GaNiTi (P63/mmc)
functional: DFT (PBE)
energy of formation: -0.52 eV/atom

CuP2 (P21/c)
functional: r2SCAN meta-GGA
energy of formation: -0.17 eV/atom
measured: formation enthalpy -29 kcal/mol (298 K)

Tl2PdSnSe4 (I4/mcm)
functional: r2SCAN meta-GGA
energy of formation: -0.47 eV/atom

RbBF4 (F-43m)
functional: r2SCAN meta-GGA
energy of formation: -3.16 eV/atom
measured: RbBF4 (Pnma): formation enthalpy -1880 kJ/mol, or -3.247 eV/atom

defect chalcopyrite Ga2CdTe4
functional: DFT (PBE)
energy of formation: -0.38 eV/atom

TiSc (P-6m2)
functional: DFT (PBE)
energy of formation: 0.10 eV/atom

HfO2 (R-3)
functional: r2SCAN meta-GGA
energy of formation: -3.54 eV/atom
measured: HfO2 (phase not stated): formation enthalpy -1140 kJ/mol (293 K)

InNi2Y6 (Immm)
functional: r2SCAN meta-GGA
energy of formation: -0.35 eV/atom

RhCaAs (I41md)
functional: r2SCAN meta-GGA
energy of formation: -0.98 eV/atom

DyPo2 (Cmcm)
functional: r2SCAN meta-GGA
energy of formation: -1.08 eV/atom

chalcopyrite CuBSe2 (I-42d)
functional: r2SCANh
energy of formation: -0.23 eV/atom

Ru4AcSb12 (Im-3)
functional: r2SCAN meta-GGA
energy of formation: -0.42 eV/atom

CoScH6 (C2/m)
functional: r2SCAN meta-GGA
energy of formation: -0.27 eV/atom

CoCsO2 (C2/c)
functional: r2SCAN+U
energy of formation: -1.37 eV/atom

CoVGe (Pnma), spin polarization neglected
functional: r2SCAN meta-GGA
energy of formation: -0.24 eV/atom

MnLa2SiF4 (P4/nmm)
functional: r2SCAN+U
energy of formation: -3.10 eV/atom

IrNaS2 (R-3m)
functional: r2SCAN+rVV10
energy of formation: -0.86 eV/atom

Co3NaO6 (C2/m)
functional: r2SCAN+U
energy of formation: -1.21 eV/atom

Pt3FeY2 (R-3m)
functional: r2SCAN meta-GGA
energy of formation: -1.00 eV/atom

Ru7B3 (P63mc)
functional: DFT (PBE)
energy of formation: -0.13 eV/atom

VMn2NiO6 (P-1)
functional: r2SCAN+rVV10
energy of formation: -2.10 eV/atom

NbTi (Pm-3m)
functional: DFT (PBE)
energy of formation: 0.08 eV/atom

WVRbCl6 (Cm)
functional: r2SCAN+U+rVV10
energy of formation: -1.49 eV/atom

NpGeTe (I4/mmm)
functional: r2SCAN+rVV10
energy of formation: -0.84 eV/atom